compound, space group, case, theory, result
AlN, F-43m, carriers: holes, "PBEsol, with HSE06's band energies", "mobility of holes along the most favourable axis, computed using full matrix elements 26 cm²/(V s); hole weighted mobility μw (mobility × DOS mass^(3/2)) 460 cm²/(V s); τm (holes) 22 fs; acoustic-phonon share of the hole resistivity (ρac/ρ) 65 %; hole density-of-states effective mass (HSE06 bands) 6.81 m_0"
KMgH3, Pm-3m, carriers: holes, "PBEsol, with HSE06's band energies", "mobility of holes along the most favourable axis, computed using full matrix elements 200 cm²/(V s); hole weighted mobility μw (mobility × DOS mass^(3/2)) 410 cm²/(V s); τm (holes) 78 fs; relative contribution of acoustic modes to the resistivity of holes, to the nearest 5% 20 %; hole density-of-states effective mass (HSE06 bands) 1.64 m_0"
CsAuS (cesium gold sulfide), Cmcm, carriers: holes, "PBEsol, with HSE06's band energies", "mobility of holes along the most favourable axis, computed using full matrix elements 12 cm²/(V s); hole weighted mobility μw (mobility × DOS mass^(3/2)) 12 cm²/(V s); τm (holes) 5 fs; p-type Seebeck coefficient magnitude predicted by that model for 10¹⁸ carriers/cm³ 530 μV/K; relative contribution of acoustic modes to the resistivity of holes, to the nearest 5% 0.0 %; hole density-of-states effective mass (HSE06 bands) 1.32 m_0"
zinc-blende ZnTe, -, carriers: holes, "PBEsol, with HSE06's band energies", "mobility of holes along the most favourable axis, computed using full matrix elements 150 cm²/(V s); hole weighted mobility μw (mobility × DOS mass^(3/2)) 95 cm²/(V s); τm (holes) 42 fs; p-type Seebeck coefficient magnitude predicted by that model for 10¹⁸ carriers/cm³ 420 μV/K; relative contribution of acoustic modes to the resistivity of holes, to the nearest 5% 10 %; hole density-of-states effective mass (HSE06 bands) 0.73 m_0"